First-principles data

- ordered MoSSe0.5Te0.5 (Cm, monoclinic): DFT (LDA) (remark: doubtful: it includes the strain energy of another functional's geometry) ΔEf -0.78 eV/atom
- AuYSrS3 (P21/m, monoclinic): DFT-PBEsol ΔEf -1.61 eV/atom
- Y5LaP2As4 (C2/m, monoclinic): DFT-r2SCAN ΔEf -1.84 eV/atom
- HfNb4MoN6 (R3): DFT-HSE06 ΔEf -1.20 eV/atom